DFT results

When Al replacing Ga, with added F, close to the interface of the a-SiO₂/a-InGaZnO₄ heterostructure, model no. 2 (2.3 Å into the amorphous InGaZnO4 from interface 1) is calculated with r2SCAN (remark: one site in one model; the passivant doesn't stay bonded at the defect; not checked against measurements), the Eb(F) referenced to F interstitial 7.0 Å inside a-InGaZnO₄, bound > 0, EF = midgap of a-InGaZnO₄ is 0.50 eV and the binding energy (positive if bound) relative to interstitial F 7.0 Å into the amorphous InGaZnO₄, Fermi level at the CBM of amorphous InGaZnO₄ is 0.50 eV.